Simulation summary

[SCAN+rVV10] CdZn2O3 in Cmc21 (remark: doubtful: it includes the strain energy of another functional's geometry): E_f = -1.50 eV/atom
[r²SCAN+rVV10] H4MnPO5F in P-1: maximum local spin moment = 4.426 μ_B
[r2SCAN] NbMo2Al12 in Cm: mass per unit volume = 4.198 g/cm³, mean nearest-neighbour distance = 2.638 Å, lattice constant a = 5.256 Å, cell length b = 17.83 Å, lattice parameter c = 5.207 Å, angle between the a and c axes of the conventional cell = 99.39 deg
[r²SCAN+rVV10] ScZr2Ni2 in P4/mbm: DOS near EF (about ±0.2 eV) = 0.919 states/eV per atom
[PBEsol] Mg6LaCu2 in P4/mmm, #123, cadmium replacing magnesium (CdMg) (site 2 of 3), 1-in-24 replacement: ΔE_sub = -0.34 eV
[r2SCAN] ScAu5 in P-62m, #189, cadmium replacing gold (CdAu) (next to 10 Au and 2 Sc), 1-in-30 replacement: ΔE_sub = -0.31 eV
[PBEsol+SOC] Ir2Pt, (010)-cut slab, ~12 Å thick, outermost Ir replaced by Co: calculated energy band gap = 0.00 eV
[BEEF-vdW] VMoSiGe3 in Cm, #8: volume per atom = 14.7 Å³ per atom
[HSE06] V2Sn in I4/mmm, (101) surface, 6.1 Å film: DOS near EF (about ±0.2 eV) = 0.496 states/eV per atom
[r²SCAN+SOC] SrRh2Sn2 in Cmme, #67, indium replacing tin (InSn) (5-fold site), 1-in-12 replacement (remark: doubtful: it includes the strain energy of another functional's geometry): ΔE_sub = 0.43 eV
[HSE06] Ge2PtS2Te2, neutral platinum vacancy (VPt) in a sheet, supercell of 35 atoms: calculated largest Eg near the Fermi energy = 0.918 eV, calculated energy gap between occupied and unoccupied states = 0.918 eV
[MACE-MPA-0 (machine-learned potential)] CaBiO3 in C2/c, #15, neutral bismuth vacancy (VBi) (site 1 of 2), 40-site supercell, all Δμ = 0 relative to the elemental phases: formation energy E_f = 4.92 eV
[SevenNet-l3i5 (machine-learned potential)] CdGaBiTe in Cm, #8: C44 = 10.82 GPa, νH = 0.347, vL (polycrystal) = 2.876 km s⁻¹, transverse sound velocity vt of the polycrystalline aggregate = 1.392 km s⁻¹, elastic-constant Debye temperature TD = 142.4 K
[HSE06] Zn2SnSiN4 in I-4, #82, neutral antisite zinc on the silicon sublattice (ZnSi), supercell of 40 atoms: calculated largest Eg near the Fermi energy = 1.997 eV, calculated energy gap between occupied and unoccupied states = 0.000 eV
[optB86b-vdW] Mo2S2SeTe in C2/m (remark: doubtful: it includes the strain energy of another functional's geometry): E_f = -0.74 eV/atom
[r2SCAN] WMoSe2Te2, neutral Te vacancy in a sheet, 36-atom cell (remark: doubtful): IP = 5.20 eV
[r2SCAN] PdCu4 in P4_2/m, #84, zinc replacing copper (ZnCu) (site 2 of 4), 1-in-32 replacement: lattice constant a = 5.840 Å, lattice parameter c = 7.218 Å, ⟨dNN⟩ (dopant site, 12-fold coordination) = 2.618 Å, change in average atomic volume = 0.339 %
[optB86b-vdW] wolframite-type indium niobate(001), 5.1 Å thick film: IP = 7.09 eV
[HSE06] Ta2NbMoB4 in Amm2, #38, neutral boron vacancy (VB) (site 3 of 3), 24-site supercell, all Δμ = 0 relative to the elemental phases (remark: doubtful: it includes the strain energy of another functional's geometry): formation energy E_f = 2.33 eV
[HSE06] La2PdCu3As4 in P-4m2, neutral Cu-on-La antisite, 30-atom cell, from the pure elements (remark: doubtful: it includes the strain energy of another functional's geometry): formation energy E_f = 5.05 eV
[PBEsol+D3(BJ)] Cs2TeCl4Br2 in I4/mmm, #139 (remark: doubtful: it includes the strain energy of another functional's geometry): E_f = -1.54 eV/atom
[PBEsol+DMFT] HfVS4 in P-3m1, #164, indium replacing vanadium (In_V), 1-in-6 replacement (remark: doubtful: the cells may differ in a second way, such as a distortion that only some of them made, so their differences needn't come from the stated change): maximum dynamically screened moment of a d shell in the paramagnetic state = 1.204 μ_B, maximum short-time (τ = 0) d-shell moment = 2.021 μ_B
[r²SCAN+SOC] LaRhSi2 in P21/m, (010) surface, 8.2 Å film: work function = 3.64 eV
[r2SCAN] TaNbAsP(010) in Cm, #8, 5.1 Å thick film: surface formation energy = 2.60 J/m²
[HSE06] In2Al5As6Sb in Cm, #8, tin replacing aluminum (SnAl) (site 1 of 5), 1-in-10 replacement: ΔE_sub = 1.89 eV
[HSE06+D3] GeSbSe in C2/m, sheet, 2 layers: electron affinity (EA) = 4.12 eV
[r²SCAN+rVV10] PdPt3Ge2 in Pmc2_1, #26: volume per atom = 15.4 Å³ per atom
[r2SCAN] Ta2WMo8 in C2/m, #12: E_f = -0.08 eV/atom
[LDA] Mg2HgZn3S6 in Cm, #8, gallium replacing zinc (GaZn) (site 3 of 3), 1-in-9 replacement: calculated largest Eg near the Fermi energy = 1.354 eV, calculated energy gap between occupied and unoccupied states = 0.000 eV
[PBEsol] ScTiCo2, (110)-cut slab, ~8 Å thick, outermost Sc replaced by Lu: mean nearest-neighbour distance = 2.464 Å, height difference Δz between the highest and lowest atoms = 7.079 Å, shortest interatomic distance between a substituted site and the remainder of the film = 2.801 Å
[PBEsol] Zr6AuAg(100) in I4/mmm, #139, 4.5 Å thick film: work function = 3.93 eV
[v2-sregTM] Ti2ZnO(001) in Cmcm, #63, 10.3 Å thick film: work function = 3.74 eV